Computed values

Crystal	Space group	System	Functional	Result	measured
Ag$_3$Cl$_2$Br	P$\bar{6}$m2	in the Na$_3$Cl$_2$Br lattice	MACE-MPA-0 (machine-learned potential)	lowest optical phonon at the zone centre (negative if imaginary) -55.07 cm⁻¹	-
sodium iodide	Fm$\bar{3}$m	uniaxial strain ε = -1.5% along [111]	PBE+D3	lowest optical phonon at the zone centre (negative if imaginary) 124.1 cm⁻¹	-
Ti$_2$SrPbO$_6$	P4mm	-	PBE	lowest optical phonon at the zone centre (negative if imaginary) -48.84 cm⁻¹	-
TiSnPb$_2$O$_6$	Fm$\bar{3}$m	-	MACE-MPA-0 (machine-learned potential)	lowest optical phonon at the zone centre (negative if imaginary) -142.5 cm⁻¹	-
hafnium silicon selenide	P4/nmm	-2% isotropic strain within the (001) plane	PBEsol	lowest optical phonon at the zone centre (negative if imaginary) 97.27 cm⁻¹	-
wurtzite ZnO	P63mc	+2% uniaxial strain along [0001]	PBE	lowest optical phonon at the zone centre (negative if imaginary) 93.07 cm⁻¹	-
zincblende aluminum phosphide	F$\bar{4}$3m	(001) biaxial strain, ε$_∥$ = +1.6%, ε$_⊥$ = 0	PBEsol+D3(BJ)	lowest optical phonon at the zone centre (negative if imaginary) 428.3 cm⁻¹	-
Pt$_2$Pd	P$\bar{3}$m1	-	EAM (force field)	lowest optical phonon at the zone centre (negative if imaginary) 65.47 cm⁻¹	-
WZ aluminum arsenide	-	+2.4% isotropic strain within the (10$\bar{1}$0) plane	PBEsol	lowest optical phonon at the zone centre (negative if imaginary) 70.63 cm⁻¹; mean electronic relative permittivity 9.839	unstrained AlAs (zincblende, F-43m): electronic permittivity = 8.16
CdMgSSe	R3m	uniaxial strain ε = -1.2% along [0001]	PBEsol	lowest optical phonon at the zone centre (negative if imaginary) 45.66 cm⁻¹	-
BaSr2Ru3O9	P4/mmm	-	MACE-MPA-0 (machine-learned potential)	lowest optical phonon at the zone centre (negative if imaginary) 63.90 cm⁻¹	-
SnSi$_2$C$_3$	P3m1	-	PET-OMat-S (machine-learned potential)	lowest optical phonon at the zone centre (negative if imaginary) 135.0 cm⁻¹	-
Na$_6$PBi	P$\bar{6}$m2	+0.75% isotropic strain within the (0001) plane	PBEsol	lowest optical phonon at the zone centre (negative if imaginary) 52.19 cm⁻¹	-
Sc4YN5	R-3m	-	PBEsol	lowest optical phonon at the zone centre (negative if imaginary) 116.0 cm⁻¹	-
NbTaLiRbO$_6$	R3m	-	SevenNet-l3i5+D3(BJ) (machine-learned potential)	lowest optical phonon at the zone centre (negative if imaginary) 46.66 cm⁻¹	-
Pb2CGe	P-4m2	-	PBE	lowest optical phonon at the zone centre (negative if imaginary) 45.47 cm⁻¹	-